Computed values

DFT (r2SCAN) gives tetragonal Mn3MgLi2GeAs2 (No. 129) a density of 4.52 g/cm³, an energy above competing phases of 38 meV/atom, a cohesive energy of 3.24 eV/atom and a states at Fermi level of 0.15 per eV per atom.